First-principles data

Al4ZrTi2O12 (space group R-3, No. 148), +3% uniaxial strain along [11-20]; DFT (PBEsol); me* 2.42 mₑ
lutetium sesquisulfide (space group R-3m, No. 166); r²SCAN+D3(BJ); me* 0.58 mₑ
Zn3GeS4 (space group Pmm2, No. 25); HISS; me* 0.52 mₑ
NaCuCdS2 (space group P3m1, No. 156), at 3 GPa; r2SCAN meta-GGA; me* 0.19 mₑ